DFT results

diamond cubic Si (Fd-3m), N on Si's site next to interstitial O, charge 0, C1 symmetry, local vibrational mode: the 3rd highest of 4
functional: DFT (r2SCAN)
harmonic wavenumber: 678 cm^-1
harmonic frequency calculated in the 64-atom host supercell with one k-point: 669 cm^-1
harmonic LVM frequency (defect nitrogen as ¹⁵N instead of ¹⁴N): 661 cm^-1

α-cristobalite SiO₂(101) with a single-silanol density of 4.9 nm⁻², band of the O-C stretch of CH3 bonded to O (mixed with the Hf-O stretch of O bonded to C and Hf; the highest in wavenumber of 3 such; one mode per cell) at the reacting site after the step O-H* + Hf(OMe)4 → O-Hf(OMe)3* + MeOH, slab model with a cell area of 1.6 nm²
functional: DFT (PBEsol)
remark: such values missed their lab check in r2SCAN+rVV10; the product may have lower forms
harmonic wavenumber: 1214 cm^-1